Simulation summary

We ran r²SCAN ΔSCF on r²SCAN+rVV10 geometries on a C atom (bonded to 3 H and C; one of 6 alike) of intact adsorbed Al(iBu)3 on α-cristobalite SiO2(101) with 4.9 Q³ silanols/nm² (θ = 0.61 nm⁻²) (remark: not checked against measurements) and found that its core-level C 1s binding-energy shift (relative to C bonded to 3 H and C in gaseous Al(iBu)3, a mean over 6 such atoms) is -0.70 eV, its initial-state part of the C 1s shift (relative to C bonded to 3 H and C in gaseous Al(iBu)3, a mean over 6 such atoms) is -0.15 eV and its final-state (screening) part of the C 1s shift (relative to C bonded to 3 H and C in gaseous Al(iBu)3, a mean over 6 such atoms) is -0.55 eV.